SevenNet-l3i5 (machine-learned potential) predicts that half-Heusler TiNiGe (space group F-43m) has a bulk modulus K of 170 GPa.
HSE predicts that Ru3Ir3W2 (space group P-3m1) has a bulk modulus K of 382 GPa.
MACE-MPA-0 (machine-learned potential) predicts that Zr4CrCN4 (space group Imm2) has a bulk modulus K of 229 GPa.
HSE predicts that Sn2Mg2P3As (space group C2) has a bulk modulus K of 61 GPa.
MACE-MPA-0 (machine-learned potential) gives Cd4Rh3Ru3Cr2 (space group Pmmm) a bulk modulus K of 145 GPa.
GGA-PBEsol predicts that Ag2RbPS4 (space group I-42m) has a bulk modulus K of 46 GPa.
r²SCAN gives In2SrBa (space group R3m) a bulk modulus K of 19 GPa.
SevenNet-l3i5 (machine-learned potential) predicts that NpLi3Se4 (space group Fmmm) has a bulk modulus K of 41 GPa.
optPBE-vdW predicts that InWBa2O6 (space group Fm-3m) (in the unit cell of Ba2WAlO6) has a bulk modulus K of 257 GPa.
GGA-PBEsol gives Al2Ga4As3Sb3 (space group P3m1) a bulk modulus K of 59 GPa.
r²SCAN gives NiTl2F6 (space group P-3m1) a bulk modulus K of 33 GPa.
r²SCAN gives GaAu5P (space group P4/mmm) a bulk modulus K of 120 GPa.
MACE-MPA-0 (machine-learned potential) predicts that CoPt4Mo3 (space group Cmm2) (in the unit cell of Mo3Ru4Co) has a bulk modulus K of 357 GPa.
HSE06+D3(BJ) predicts that C14H4F6N4 (space group P-1) has a bulk modulus K of 10 GPa.
GGA-PBEsol predicts that AlRhMo2 (space group P4/mmm) has a bulk modulus K of 233 GPa.
GGA-PBEsol predicts that MgBa2F6 (space group I4/mmm) has a bulk modulus K of 65 GPa.
SevenNet-0 (machine-learned potential) predicts that CoMo8 (space group I4/mmm) has a bulk modulus K of 248 GPa.
MACE-MPA-0 (machine-learned potential) predicts that NiPd2ZrSi4 (space group Pm) has a bulk modulus K of 130 GPa.
GGA-PBEsol predicts that Zn3Ir4Si (space group I4/mmm) has a bulk modulus K of 253 GPa.
GGA-PBEsol gives Ce4Pt3GeIn2 (space group Amm2) a bulk modulus K of 102 GPa.
GGA-PBEsol predicts that La3ZnN (space group P4/mmm) has a bulk modulus K of 62 GPa.
MACE-MPA-0 (machine-learned potential) gives ScMn3Cu12 (space group P4/mmm) (remark: not the ground state) a bulk modulus K of 119 GPa.
MACE-MPA-0 (machine-learned potential) gives AuRuNiSi3 (space group Pm) a bulk modulus K of 143 GPa.
GGA-PBEsol predicts that Co7Mn (space group P-6m2) (remark: doubtful) has a bulk modulus K of 227 GPa.